Simulation summary

r2SCAN predicts that CeScO₂Se (P4mm, tetragonal) has an average net Bader charge per Ce atom of 2.01 e, an average net Bader charge per Sc atom of 2.03 e, an average net Bader charge per O atom of -1.36 e and an average net Bader charge per Se atom of -1.31 e.